MgSn2Se3 in C2/m, Immm order / CAM-B3LYP / calculated band gap: 2.81 eV
Fe2Co3Pd2 in C2/m / DFT-PBEsol / calculated band gap: 0.00 eV
Sc2ZrPd in P4/mmm, -0.5% (001) biaxial strain / optB86b-vdW / calculated band gap: 0.00 eV
K2CdGe in Cmcm / DFT (LDA) (remark: doubtful: the gap is so narrow that the bands may be crossed or inverted) / calculated band gap: 0.05 eV
C14H14N4O6 in P-1, +1.2% uniaxial strain along [010] / RS-DDH / calculated band gap: 5.17 eV
CaMg2Ir in Cmcm, +1% (001) biaxial strain / hybrid DFT (HSE06) / calculated band gap: 0.00 eV
Ru8Ni in I4/mmm / hybrid DFT (HSE06) / calculated band gap: 0.00 eV
CuBrI in Cmc21, at 4 GPa / rev-vdW-DF2 / calculated band gap: 0.00 eV
ε-triiron nitride, magnetic moments in a 90° spiral / DFT-PBEsol / calculated band gap: 0.00 eV
NbWZr2S8 in P3m1 / r2SCAN+D3(BJ)-ATM / calculated band gap: 0.00 eV
Hf6TiMnPd4 in I4mm, strained +3% in shear between [110] and [001] / DFT (r2SCAN) (remark: not the ground state; doubtful) / calculated band gap: 0.00 eV
ZnSb2 in P-3m1, in the CdSb2 lattice / HSEsol / calculated band gap: 0.00 eV
Ge2Sn3ZnO6 in P4mm / evGW@r2SCAN / calculated band gap: 1.40 eV
Cu2AuAl in P4/mmm / hybrid DFT (HSE06) / calculated band gap: 0.00 eV
Cd6S2SeTe3 in P3m1, -1.6% (10-10) biaxial strain / vdW-DF-cx (remark: doubtful: the gap is so narrow that the bands may be crossed or inverted) / calculated band gap: 0.05 eV
NiBiNO in P4/nmm, pressurized to 3 GPa / HSEsol / calculated band gap: 0.00 eV
Pt2Ni3TiAl6 in Amm2 / MS-B86bl / calculated band gap: 0.00 eV
Ga2Se2Te in I41md / r2SCANh / calculated band gap: 2.67 eV
Cd4SSe2Te in P2/m / DFT (LDA) / calculated band gap: 0.00 eV
GaAl4N5 in I4/m / mTASK / calculated band gap: 5.23 eV
VCo3B2 in P6/mmm / HSE12s (remark: doubtful: it relaxed to a cell whose proportions differ from the given one's by over 8%) / calculated band gap: 0.00 eV
Cs2RuI6 in Fm-3m, in the Rb2RuI6 lattice / DFT-PBEsol / calculated band gap: 0.00 eV
WOBr2I2 in P1 / hybrid DFT (HSE06) / calculated band gap: 0.87 eV
Mo2Re2S5TeSe2 in Pm, +1% axial strain in the [100] direction / HSE06+D3(BJ) / calculated band gap: 0.00 eV